Computed values

rev-vdW-DF2 predicts that Ta substituting for Zr in ZrPt2Se4Te2 (P3m1) (1 in 4) has a density of states N(E) averaged over approximately E$_F$ ± 0.4 eV of 0.347 states/eV per atom.

hybrid DFT (HSE06) predicts that Si substituting for C in V4In2CN (P-3m1) (1 in 4) has a density of states N(E) averaged over approximately E$_F$ ± 0.4 eV of 0.443 states/eV per atom.

DFT (r2SCAN) gives Ni substituting for Co (next to 6 Co, 3 Rh and 3 Ru) in Ru5Rh3Co4 (P3m1) (6.25% Ni) a density of states N(E) averaged over approximately E$_F$ ± 0.4 eV of 0.963 states/eV per atom, a spin polarization ratio near the Fermi energy of -15.50 %, a total magnetization of the cell of 28.35 μ_B and a largest atomic spin magnetic moment of 1.975 μ_B.

optB88-vdW gives a N atom occupying an O lattice site (NO) in Ba$_2$MoO$_6$Ti (I4/mmm) (1/18 substitution) a density of states N(E) averaged over approximately E$_F$ ± 0.4 eV of 0.316 states/eV per atom.